First-principles data

crystal; symmetry; system; functional; remark; calculated bandgap [eV]; experiment
Cs2Hg2Br2I3Cl; Pm; -; hybrid DFT (HSE06); doubtful: it relaxed to a cell whose proportions differ from the given one's by over 8%; 3.4; -
BaSr3Pt4Te4; C2/m; +0.5% uniaxial strain along [010]; HISS; -; 0.0; -
Ca2SnO4; Pbam; -1.5% biaxial strain in the (010) plane; hybrid DFT (HSE06); -; 4.7; unstrained Ca2SnO4 (Pbam): band gap = 5.05 eV
C6Al2Cl10N2S4; P-1; P = 1 GPa; DD-RSH-CAM; -; 2.3; -
Ga6AlSb3As4; Imm2; -; vdW-DF; -; 0.2; -
Hf5Al4; P63/mcm; -; hybrid DFT (HSE06); -; 0.0; -
Sr2CuN2O8; C2/m; -; PBEsol0; -; 3.9; -
KNbS3; Pm-3m; -; hybrid DFT (HSE06); -; 0.0; -
Hf2Mg2C; R-3m; on the lattice of Hf2In2C; hybrid DFT (HSE06); -; 0.0; -
Pb4Mg2Se5Te; P-3m1; -1.2% biaxial strain parallel to (11-20); hybrid DFT (HSE06); -; 0.7; -
InGaSSe; R3m; +0.8% biaxial strain parallel to (0001); rVV10; doubtful: the gap is so narrow that the bands may be crossed or inverted; 0.1; -
InSnGaF6; P3; -; DFT (LDA); -; 2.5; -
Ta5Mo3; P4/mmm; -; HISS; -; 0.0; -
Nb3W3Mo2; Cmm2; +2% uniaxial strain along [100]; hybrid DFT (HSE06); -; 0.0; -
Rh4Zn3As; I4/mmm; -; optB88-vdW; -; 0.0; -
Bi2Se3; R-3m; -; hybrid DFT (HSE06); -; 0.0; band gap = 0.27 eV (tetradymite, 298 K)
InV4Cu3O12; Im-3; -; DFT (r2SCAN); -; 0.0; -
Ir3CuAl6; P3m1; +1% biaxial strain parallel to (0001); DFT (r2SCAN); -; 0.0; -
Ir2Te; P63/mmc; -; MS2; -; 0.0; -
Co2Al2Pb; P-3m1; -; hybrid DFT (HSE06); -; 0.0; -
InYS2; Cmme; -; DFT-PBEsol; -; 0.0; -
TiNb2WCo2; I4mm; (001)-plane biaxial strain: +3%, cell clamped out of plane; DFT (r2SCAN); -; 0.0; -
K2BaSnI6; R3; P = 4 GPa; SCAN0; -; 4.3; -
KPF6; R-3; +5.4% shear strain between [0001] and [11-20]; DFT-PBEsol; -; 7.3; -